Formula & Symmetry & Method & Longitudinal wave velocity of the polycrystalline aggregate [km/s] & v$_t$ (polycrystal) [km/s] & Debye temperature (elastic) [K] \\
\hline
Sr$_4$TeS$_3$ & Pm-3m & vdW-DF3-opt1 & 4.680 & 2.755 & 295.2 \\